- ZnRh$_2$Ru in I$\bar{4}$m2: SevenNet-0 (machine-learned potential) V/N 14.0 Å³ per atom
- ordered HgS$_{0.25}$Te$_{0.75}$ in Cm: DFT (PBEsol) formation enthalpy -0.14 eV atom⁻¹
- HfTi2S6 in R-3: DFT-LDA (remark: doubtful: it includes the strain energy of another functional's geometry) formation enthalpy -1.53 eV atom⁻¹
- SnGeSeTe in Pmc2$_1$: HSE06 hybrid DFT calculated direct band gap 0.987 eV
- Y6Si3Te2S in C2/m: HSE06 hybrid DFT V/N 25.6 Å³ per atom
- PbMnY in P6$_3$/mmc: rev-vdW-DF2 (remark: doubtful: it includes the strain energy of another functional's geometry) formation enthalpy -0.07 eV atom⁻¹
- Ag$_2$Ru$_4$MoW in Amm2: MS-PBEl (remark: doubtful: it includes the strain energy of another functional's geometry) formation enthalpy 0.34 eV atom⁻¹
- InBrI$_2$ in Cm: BEEF-vdW formation enthalpy -0.82 eV atom⁻¹